DFT results

DFT-r2SCAN gives CdTe in F-43m (in shear on (001) along [110], other stresses relaxed) a shortest interatomic distance d(Cd–Te) at the highest stress for pairs that were neighbours before straining of 2.78 angstrom and a longest Cd-Te distance at maximum stress among pairs that are neighbours in the undeformed lattice of 3.09 angstrom.